First-principles data

formula  space group  system  method  remark  BEEF-vdW decomposition energy ΔE$_d$ (compound minus competing-phase mixture) [meV/atom]
Ni$_4$Hf$_3$Tb  Pmm2  compare: mixture  BEEF-vdW against the same mixture  -  38
AlGaO$_3$  R$\bar{3}$  compare: mixture  BEEF-vdW against the same mixture  -  25
Pb$_6$PrLi  Fm$\bar{3}$m  compare: mixture  BEEF-vdW against the same mixture  -  28
Lu$_2$NBr$_2$  P$\bar{3}$m1  compare: mixture  BEEF-vdW against the same mixture  -  66
Sn$_8$Mg$_{15}$Pm  F$\bar{4}$3m  compare: mixture  BEEF-vdW against the same mixture  -  43
LaAg3F12  Im-3  compare: mixture  BEEF-vdW against the same mixture relaxed again  relaxed again to a volume 11% larger than its try's  -8
PdGeF$_8$  C2  compare: mixture  BEEF-vdW against the same mixture  -  72